Crystal	Space group	Method	Calculated bandgap [eV]
Nb3Ru4Sn	R-3m	HSE03	0.00